{"formula": "gas-phase dissociative electron attachment e⁻ + ZnMe(StBu) → ZnMe + StBu⁻", "xc": "ωB97M-V//ωB97X-D3(BJ)", "remark": "not checked against measurements", "0 K thermochemical limit for the reaction [eV]": 1.46}